formula	case	theory	remark	E_mix (reference: SnPtS4 and SnPtSe4 sheets of the same type) [meV/atom]
Pt2Sn2Se7S	free-standing 2D crystal	HSEsol	doubtful: it includes the strain energy of another functional's geometry	6.847
Pt2Sn2Se3S5	free-standing 2D crystal	rev-vdW-DF2	-	13.44